intermetallic CoCuIn3 (P3m1) / SevenNet-0 (machine-learned potential) / lowest optical phonon at the zone centre (negative if imaginary): 73.23 cm⁻¹
intermetallic La4CuZn (P4/mmm), (110) face, 7.9 Å slab / HSE12 (remark: doubtful: it includes the strain energy of another functional's geometry) / surface energy: 0.74 J/m2
tantalum cobalt silicide (TaCoSi) (Pnma), Al-for-Si substitution, substituted fraction x = 1/8 / MS-PBEl (remark: doubtful: it includes the strain energy of another functional's geometry) / substitution energy: 1.34 eV
SrRu4Sb12 (Im-3), Bi substituting for Sb, 1 in 24 / HSE06 / density of states within about 0.4 eV of the Fermi level: 0.480 states/eV per atom
Ag5Cu3 (Pmm2) / MACE-MPA-0 (machine-learned potential) / formation energy: 0.07 eV/atom
In3Al2PSb4 (Cm), (010) face, 6.6 Å slab / r²SCAN / calculated smallest direct gap: 0.730 eV
strontium titanium iron oxide (Sr3TiFe2O9) (P-3m1), neutral O vacancy (next to 1 Fe and 1 Ti), 45-atom supercell, referenced to the pure elements / r²SCAN+rVV10 (remark: doubtful: it includes the strain energy of another functional's geometry) / formation energy: 1.95 eV
intermetallic Sr4Ag (I4/m), (001) face, 4.0 Å slab / r²SCAN (remark: doubtful) / density of states within about 0.2 eV of the Fermi level: 0.697 states/eV per atom
InGa4N2As3 (R3m), (11-20) face, 7.4 Å slab / PBEsol / electron affinity: 3.97 eV
In3N2P (Imm2), (100) face, 7.4 Å slab / HISS / electron affinity: 4.11 eV
titanium iron ruthenium silicide (Ti3Fe5RuSi3) (Imm2) / HISS+SOC (remark: doubtful) / mean electron effective mass: 0.45 m_e
Y2HfGa2, (100) film, about 14 Å thick (on the ordered crystal's own axes) / r²SCAN / calculated band gap: 0.00 eV